Computed values

Q: What does r2SCAN molecular dynamics give for the recoil ejection of Mo from the surface of clean Mo(110) (kick along the outward normal to the Mo atom, which has 10 Mo-Mo bonds to the surface and is outermost, 0.84 nm² cell at 0 K) (remark: not checked against measurements)?
A: The outward E_kin of Mo after escape (estimate for 8.041 eV recoil) is 0.37 eV and the outward E_kin of Mo after escape (estimate for 10.6 eV recoil) is 2.96 eV.